Simulation summary

[LAK on r²SCAN geometries] amorphous Ga-Zn mixed oxide with a molar Ga-to-Zn ratio of 1:1, Ga atom (bonded to 4 O; 3.40 Å from the defect) at interstitial H (charge -1; as H on metal; nearest metals Zn at 1.6 Å, Zn at 1.8 Å, Ga at 3.1 Å, Ga at 3.1 Å and Zn at 3.3 Å) (remark: such values missed their lab check; a learned potential made the glass; usually not the lowest form at this charge): C_Q (e²qQ/h) of ⁷¹Ga = 21.0 MHz
[transition-state theory with Eckart tunneling on r²SCAN-D4//ωB97X-D3(BJ)] the gas-phase oxidative addition Pt(CH3)2(cod) + Cl2 → Pt(CH3)2(cod)Cl2, cod: 1,5-cyclooctadiene (remark: the same calculation in ωB97M-V missed its lab check on rates; may be far slower at low pressure): base-10 logarithm of the limiting high-pressure rate constant k_∞ in cm³ molecule⁻¹ s⁻¹ at 100 °C = -21.6, base-10 logarithm of the limiting high-pressure rate constant k_∞ in cm³ molecule⁻¹ s⁻¹ at 200 °C = -19.9, base-10 logarithm of the limiting high-pressure rate constant k_∞ in cm³ molecule⁻¹ s⁻¹ at 300 °C = -18.8, base-10 logarithm of the limiting high-pressure rate constant k_∞ in cm³ molecule⁻¹ s⁻¹ at 400 °C = -18.0
[rev-vdW-DF2] hydroxylated α-Al2O3(0001) (15.3 bridging OH/nm²), band of the symmetric Si-C stretch of CH3 bonded to Si (one mode per cell) at the reacting site after the step O-H* + O-SiMe2(NMe2)* → (O)2SiMe2* + HNMe2 (earlier: SiMe2(NMe2)2 binds at O-H and loses NMe2 as HNMe2), 1.4 nm² surface cell (remark: the product may have lower forms): average length of the bonds undergoing the stretching vibration = 1.890 Å
[r²SCAN on HSE06 geometries] monoclinic hafnia, Ag substitutional on Hf, charge 0, spin 1/2, about C1 symmetry, nucleus: Hf with 7 O at 2.07 to 2.16 Å, 2.07 Å from the atom with the most spin: integrated spin magnetization in the atom's Voronoi volume = -0.017 electrons